First-principles data

CH3NCHCCH2* → CH2CCHNCH2* + H* on Al/Cu-terminated θ-CuAl2(101) was studied in harmonic transition-state theory on optB88-vdW//rev-vdW-DF2 (remark: the same calculation in rev-vdW-DF2 missed its lab check on barriers), where its lg(k_fwd/s⁻¹) at 200 °C equals -0.6, its lg(k_fwd/s⁻¹) at 300 °C equals 1.7, its lg(k_fwd/s⁻¹) at 400 °C equals 3.3 and its log10 of the reverse reaction rate per site in s⁻¹ at unit coverages and 300 °C equals 7.5.
the decomposition of adsorbed Ir(acac)(CO)2 to adsorbed Ir(CO)2 and adsorbed acetylacetonate on the (100) surface of iridium (acac: acetylacetonate) was studied in harmonic transition-state theory on r2SCAN+rVV10//rev-vdW-DF2 (remark: the same calculation in rev-vdW-DF2 missed its lab check on barriers; it probably has a faster way to split; only an estimate, as no saddle converged), where its lg(k_fwd/s⁻¹) at 200 °C equals 7.4, its lg(k_fwd/s⁻¹) at 300 °C equals 8.5, its lg(k_fwd/s⁻¹) at 400 °C equals 9.3, its log10 of the reverse reaction rate per site in s⁻¹ at unit coverages and 300 °C equals 2.8 and its log10 of the reactive uptake coefficient per gas-surface collision at T = 300 °C equals 0.0.
the reaction chd* → cyclo[CH2CHCHCHCHCH]* + H* on Rh(111) precovered with 1.3 hfac per nm² (1.57 nm² cell, chd: 1,3-cyclohexadiene, hfac: hexafluoroacetylacetonate) was studied in harmonic transition-state theory on optB88-vdW//rev-vdW-DF2 (remark: the same calculation in rev-vdW-DF2 missed its lab check on clean surfaces' barriers; may be too fast, as any rise to the separated fragments isn't counted), where its lg(k_fwd/s⁻¹) at 200 °C equals 10.4, its lg(k_fwd/s⁻¹) at 300 °C equals 10.9 and its lg(k_fwd/s⁻¹) at 400 °C equals 11.3.
the reaction Ti(CH3)2Cp2* → Ti(cyclo[CCHCHCHCH])(CH3)2(Cp)* + H* on Si-terminated C54-TiSi2(111) precovered with 8.8 Cl per nm² (1.82 nm² surface supercell) was studied in harmonic transition-state theory on r2SCAN+rVV10//rev-vdW-DF2 (remark: the same calculation in rev-vdW-DF2 missed its lab check on clean surfaces' barriers; the surface itself rearranges; the layer rearranges into a lower form than its reference; the barrier may be far too high, as the path may not begin at the reactant's lowest pose; counts from the reactant's rearranged layer; the top may be too high, as its layer is in a higher form than the reactant's; may include a further rebuilding of the surface; may be too fast, as any rise to the separated fragments isn't counted), where its lg(k_fwd/s⁻¹) at 200 °C equals -17.5, its lg(k_fwd/s⁻¹) at 300 °C equals -12.1 and its lg(k_fwd/s⁻¹) at 400 °C equals -8.3.
Within harmonic transition-state theory on r2SCAN+rVV10//rev-vdW-DF2, the elementary step MoO2I2* + Si* → MoO2I* + SiI* on Mo(111) (remark: the same calculation in rev-vdW-DF2 missed its lab check on barriers; a bond is so stretched that an adsorbate may be little more than its pieces; no saddle, and the path may rise further; a reactant or product has no intact minimum) is found to have a log10(kf/s⁻¹) at 200 °C, per site at unit coverages of -3.3, a log10(kf/s⁻¹) at 300 °C, per site at unit coverages of -0.6 and a log10(kf/s⁻¹) at 400 °C, per site at unit coverages of 1.3.
the reaction MoH2Cp2* + H* → MoHCp2* + H2* on Mo/Si-terminated tetragonal MoSi2(110) was studied in harmonic transition-state theory on r2SCAN+rVV10//rev-vdW-DF2 (remark: the same calculation in rev-vdW-DF2 missed its lab check on barriers), where its log10(kf/s⁻¹) at 200 °C, per site at unit coverages equals 8.5, its log10(kf/s⁻¹) at 300 °C, per site at unit coverages equals 9.2, its log10(kf/s⁻¹) at 400 °C, per site at unit coverages equals 9.6 and its log10 of the reverse reaction rate per site in s⁻¹ at unit coverages and 300 °C equals 10.8.
the reaction C6H6* → cyclo[CCHCHCHCHCH]* + H* on Ru/Si-terminated CsCl-type RuSi(110) precovered with 14.4 Si per nm² (0.97 nm² surface supercell) was studied in harmonic transition-state theory on r2SCAN+rVV10//rev-vdW-DF2 (remark: the same calculation in rev-vdW-DF2 missed its lab check on clean surfaces' barriers), where its lg(k_fwd/s⁻¹) at 200 °C equals -0.8, its lg(k_fwd/s⁻¹) at 300 °C equals 1.5, its lg(k_fwd/s⁻¹) at 400 °C equals 3.1 and its log10 of the reactive uptake coefficient per gas-surface collision at T = 300 °C equals -9.4.
the dissociation of adsorbed CH3CH(CH3)OH into CH3CH(CH2)OH* and H* on Ru(0001) bearing 1.3 2,3-dimethyl-1,3-butadiene per nm² (1.59 nm² cell, dmbd: 2,3-dimethylbutadiene) was studied in harmonic transition-state theory on rev-vdW-DF2 (remark: this method missed its lab check on clean surfaces' barriers; may be too fast, as any rise to the separated fragments isn't counted), where its lg(k_fwd/s⁻¹) at 200 °C equals 5.5, its lg(k_fwd/s⁻¹) at 300 °C equals 6.7 and its lg(k_fwd/s⁻¹) at 400 °C equals 7.5.
the reaction Zr(CH3O)(MeCp)2* → Zr(CH3O)(MeCp)* + (MeCp)* on Si-terminated ZrSi2(021) (axes c < a < b) was studied in harmonic transition-state theory on RPBE//rev-vdW-DF2 (remark: a much lower path may exist), where its lg(k_fwd/s⁻¹) at 200 °C equals -0.1, its lg(k_fwd/s⁻¹) at 300 °C equals 2.2, its lg(k_fwd/s⁻¹) at 400 °C equals 3.8 and its log10 of the reverse reaction rate per site in s⁻¹ at unit coverages and 300 °C equals -2.6.
Within harmonic transition-state theory on r2SCAN+rVV10//rev-vdW-DF2, the bond-breaking step that turns adsorbed AlClF2 into adsorbed AlF2 plus chlorine adatom on Al/Ru-terminated RuAl(110) (remark: the same calculation in rev-vdW-DF2 missed its lab check on barriers; the slab's lower magnetic state isn't used) is found to have a lg(k_fwd/s⁻¹) at 200 °C of 11.5, a lg(k_fwd/s⁻¹) at 300 °C of 11.7, a lg(k_fwd/s⁻¹) at 400 °C of 11.8, a log10 of the reverse reaction rate per site in s⁻¹ at unit coverages and 300 °C of 11.7 and a log10 of the reactive uptake coefficient per gas-surface collision at T = 300 °C of 0.0.
the reaction Ni(CH3CH(CH2)CH3)Cl* → NiCl* + CH3CH(CH2)CH3* on Al-terminated NiAl(100) was studied in harmonic transition-state theory on r2SCAN+rVV10//rev-vdW-DF2 (remark: the same calculation in rev-vdW-DF2 missed its lab check on barriers; the saddle has no imaginary mode on a rigid slab), where its lg(k_fwd/s⁻¹) at 200 °C equals 7.5, its lg(k_fwd/s⁻¹) at 300 °C equals 8.4, its lg(k_fwd/s⁻¹) at 400 °C equals 9.1 and its log10 of the reverse reaction rate per site in s⁻¹ at unit coverages and 300 °C equals 7.1.
Within harmonic transition-state theory on rev-vdW-DF2, the reaction Co(acac)3* → Co(CH3C(O)CHC(CH2)O)(acac)2* + H* on Co/Si-terminated CoSi(100) precovered with 2.6 CH3 per nm² (1.56 nm² cell, acac: acetylacetonate) (remark: this method missed its lab check on clean surfaces' barriers; may be too fast, as any rise to the separated fragments isn't counted) is found to have a lg(k_fwd/s⁻¹) at 200 °C of 6.2, a lg(k_fwd/s⁻¹) at 300 °C of 7.2 and a lg(k_fwd/s⁻¹) at 400 °C of 7.9.